First-principles data

monoclinic C6N12O16 (space group P2_1/c), at 2 GPa / HSE06+D3 / calculated Eg: 4.1 eV
Cd4Hg2SeSTe4 (space group C222), +1% biaxial strain in the (001) plane, other dimensions held / HSE06 / mean nearest-neighbor separation: 2.738 Å / minimum distance from Se to its nearest neighbors: 2.725 Å / first-shell Se bond distance (max.): 2.725 Å